Compound	Case	Theory	Remark	d(B–O) between the attacked and leaving atoms [Å]	Internuclear distance r between the target boron and the molecule's hydrogen atom that attacks it [Å]	d(H_attacking–H_transferred) [Å]	Separation between the departing oxygen and the hydrogen being transferred [Å]
BSG (Si₃₀B₈O₇₂, B:Si = 4:15)	reaction B-O + H2 → B-H + H-O of one molecule with one B-O bond, one 1.38-Å bond, selected as giving a low product energy, whose attacked B carries 3 O and whose leaving O carries 2 B set at 130° to the bond, molecule beside it prior to reaction	r2SCAN+rVV10	the glass is a bond-switching model	1.38	3.69	0.75	2.83